Simulation summary

Compound  Space group  Case  Functional  Remark  Result  observed
trigonal Nb2ZrC3  P-3m1, #164  (01-12) slab  RPBE  -  O adsorption energy (RPBE) 0.05 eV  -
monoclinic CrPr7Cs24O24  Cm, #8  -  GGA-PBEsol  4f moments left out  maximum local magnetic moment 1.32 μB; net magnetization 0.00 T; lowest energy among non-FM spin configurations, referenced to FM -4 meV per magnetic atom  -
orthorhombic SmCsGeS4  P2_12_12_1, #19  (001) slab  RPBE  relaxed again to a volume 10% larger than its try's  H adsorption energy (RPBE) 1.31 eV  -
tetragonal Zr4Si3Sb5  P-42m, #111  -  r²SCAN  -  atomic volume 21 Å^3/atom  -
monoclinic GaZnAgTe3  Cm, #8  -  r²SCAN  -  formation enthalpy -0.4 eV per atom  -
LaIr3Ge2  Imma  -  r²SCAN  -  atomic volume 18 Å^3/atom  -
rhombohedral ScLa3O6  R-3, #148  Mn interstitial  r2SCAN, against HSE06's band edges  -  donor level below the CBM 1.35 eV; acceptor level position above Ev 4.80 eV; distance of the deepest charge transition level from the closer band edge 2.25 eV  -
NaCl-type MgSe  -  -  r2SCANh  -  formation enthalpy -1.5 eV per atom  formation enthalpy = -272 kJ/mol (NaCl type (B1), 298 K)